With HSEsol, we obtain for SrCuPb (space group P6_3/mmc) (remark: doubtful: it relaxed to a cell whose proportions differ from the given one's by over 8%) a density of states within about 0.2 eV of the Fermi energy of 0.765 states/eV per atom. Calculations on AgSb2S4 (space group R-3m) with rev-vdW-DF2 yield a density of states within about 0.2 eV of the Fermi energy of 0.467 states/eV per atom. Calculations on MnCoPd2Ni2 (space group P2/m) (+1.5% uniaxial strain along [010]) with AM05 yield a density of states within about 0.2 eV of the Fermi energy of 1.153 states/eV per atom, a spin polarization P close to the Fermi level of -29.56 % and a largest atomic spin magnetic moment of 3.245 μ_B. Calculations on Co3Pd2Ge3 (space group P3m1) with HSE12s yield a density of states within about 0.2 eV of the Fermi energy of 0.306 states/eV per atom, a spin polarization P close to the Fermi level of 1.63 % and a largest atomic spin magnetic moment of 2.379 μ_B. With r²SCAN+SOC, we obtain for Ca3Zn3Cd (space group Imm2) a density of states within about 0.2 eV of the Fermi energy of 0.682 states/eV per atom. Calculations on HfZrVSe6 (space group R3) (on the lattice of HfZrVS6) with vdW-DF-C09 yield a density of states within about 0.2 eV of the Fermi energy of 0.476 states/eV per atom, a spin polarization P close to the Fermi level of 77.12 % and a largest atomic spin magnetic moment of 1.316 μ_B. With optB86b-vdW, we obtain for RuRhFe2P4 (space group Pm) a density of states within about 0.2 eV of the Fermi energy of 0.461 states/eV per atom, a spin polarization P close to the Fermi level of 6.10 % and a largest atomic spin magnetic moment of 0.176 μ_B. With DFT (PBEsol), we obtain for Nb8Ni (space group Fmmm) (at 4 GPa) a density of states within about 0.2 eV of the Fermi energy of 0.974 states/eV per atom. Calculations on ScTiNi2 (space group P4/mmm) with DFT (LDA) yield a density of states within about 0.2 eV of the Fermi energy of 1.038 states/eV per atom and a Fermi-surface average of vF of 3.179 10⁵ m/s. With DFT (r2SCAN), we obtain for Mg7Sn (space group Fm-3m) (+1% biaxial strain in the (001) plane) a density of states within about 0.2 eV of the Fermi energy of 0.363 states/eV per atom, a strain energy Es of 1.064 meV atom⁻¹ and a half-trace of the in-plane stress tensor (compression negative) of 0.683 GPa. Calculations on Mn3FePd4 (space group P2/m) (+1% biaxial strain in the (001) plane, other dimensions held) with DFT (PBEsol) yield a density of states within about 0.2 eV of the Fermi energy of 0.708 states/eV per atom, a spin polarization P close to the Fermi level of -55.75 %, a largest atomic spin magnetic moment of 3.837 μ_B, a strain energy Es of 3.074 meV atom⁻¹ and a half-trace of the in-plane stress tensor (compression negative) of 3.664 GPa. Calculations on PtCu (space group C2) (-3.6% biaxial strain in the (100) plane) with DFT (r2SCAN) (remark: doubtful: the average over energy may be far from the value at the Fermi level itself, and can even change the other way) yield a density of states within about 0.2 eV of the Fermi energy of 0.594 states/eV per atom. Calculations on ScPdSn (space group P-62m) (-2% uniaxial strain along [0001]) with LAK yield a density of states within about 0.2 eV of the Fermi energy of 0.322 states/eV per atom. Calculations on Fe3Sn2 (space group R-3m) (+1.5% biaxial strain in the (0001) plane) with mBEEF yield a density of states within about 0.2 eV of the Fermi energy of 0.427 states/eV per atom, a spin polarization P close to the Fermi level of -3.97 % and a largest atomic spin magnetic moment of 2.440 μ_B. In experiments on unstrained Fe3Sn2 (rhombohedral, R-3m), the ordered moment is 2.02 μB (for Fe, 4.2 K). Calculations on La2Au6Al (space group P-3m1) (+1.6% uniaxial strain along [0001]) with r²SCAN+rVV10+SOC yield a density of states within about 0.2 eV of the Fermi energy of 0.431 states/eV per atom. With rev-vdW-DF2, we obtain for Sc4CoZnAlGa (space group R3m) a density of states within about 0.2 eV of the Fermi energy of 0.568 states/eV per atom, a spin polarization P close to the Fermi level of 6.95 % and a largest atomic spin magnetic moment of 1.016 μ_B. With hybrid DFT (HSE06), we obtain for Na2Li2TaO4 (space group C2/m) (remark: doubtful: a missing or small moment may come from starting with too little spin, or none) a density of states within about 0.2 eV of the Fermi energy of 0.184 states/eV per atom. With DFT (LDA), we obtain for ScAsRu2O6 (space group C2/m) a density of states within about 0.2 eV of the Fermi energy of 0.626 states/eV per atom. Calculations on PdNiSn2 (space group P2_1/m) (at 6 GPa) with DFT (r2SCAN) yield a density of states within about 0.2 eV of the Fermi energy of 0.280 states/eV per atom. With r²SCAN-L, we obtain for Ba6MgAu (space group I4/mmm) a density of states within about 0.2 eV of the Fermi energy of 1.210 states/eV per atom. Calculations on A15 Nb3Pt (-3% biaxial strain in the (110) plane) with DFT (LDA) yield a density of states within about 0.2 eV of the Fermi energy of 1.198 states/eV per atom. With DFT (LDA), we obtain for TcAgF6 (space group R-3) a density of states within about 0.2 eV of the Fermi energy of 1.657 states/eV per atom. With rev-vdW-DF2, we obtain for TeO2Br2 (space group P4/mmm) a density of states within about 0.2 eV of the Fermi energy of 0.681 states/eV per atom. Calculations on PbGeTe6 (space group P4/mmm) (+2.4% biaxial strain in the (110) plane) with DFT (PBEsol) yield a density of states within about 0.2 eV of the Fermi energy of 0.396 states/eV per atom and a half-trace of the in-plane stress tensor (compression negative) of 1.433 GPa.